DFT results

α-quartz SiO2(0001) with a geminal silanol density of 9.7 nm⁻², band of the bend of OH bonded to Si (mixed with the antisymmetric Si-O stretch of OH bonded to Si; 6 modes per cell) at the reacting site before the step O-H* + HfCl4 → O-HfCl3* + HCl, cell covering 1.4 square nanometres by r2SCAN+rVV10 (remark: such values missed their lab check in r2SCAN+rVV10) → ω_harm (lowest mode of the band) 1000 cm-1, upper end of the band's harmonic frequency range 1081 cm-1, harmonic wavenumber ν̃ probed by a surface-normal electric field 1035 cm-1, IR frequency in the harmonic approximation, with the E-field along the surface 1041 cm-1
clean Ru(0001), band of the umbrella of CH3 bonded to In (2 modes per cell) at the reacting site after the step InMe3 → InMe2* + Me*, cell covering 1.0 square nanometres by r2SCAN+rVV10 (remark: such values missed their lab check in r2SCAN+rVV10; the product may have lower forms) → ω_harm (lowest mode of the band) 1123 cm-1, upper end of the band's harmonic frequency range 1127 cm-1